Computed values

Q: What does r2SCAN give for pyrite-type MnSe2?
A: The formation energy is -0.63 eV atom⁻¹.
Experiment gives it a formation enthalpy of -40 kcal/mol.

Q: What does r2SCAN give for Zr6Ir16Si7 (Fm-3m)?
A: The formation energy is -0.90 eV atom⁻¹.

Task: estimate the HSE06 result for MnO (F-43m).
Answer: formation energy -1.92 eV atom⁻¹
As measured, MnO (manganosite, Fm-3m) has a formation enthalpy of -385.22 kJ/mol (298 K, calorimetry).

Q: What does r²SCAN+D4 give for Mo3PoTe5 (P31m)?
A: The formation energy is -0.17 eV atom⁻¹.